Formula  Symmetry  System  Method  Result
Ga4TeSe3  #156  -2.4% uniaxial strain along [11-20]  PBE+D3(BJ)  calculated smallest direct gap 0.516 eV
VTaO4  I-4m2  -3% biaxial strain in the (110) plane, other dimensions held  PBE  magnetic moment 0.32 μB per atom
NiCu2  #139  +1.6% biaxial strain in the (001) plane  PBE  strain normal to the (001) plane -2.421 %
GaAl3P2N6  #156  -  PET-MAD-S 1.6 (machine-learned potential)  lowest optical phonon at the zone centre (negative if imaginary) -419.3 cm⁻¹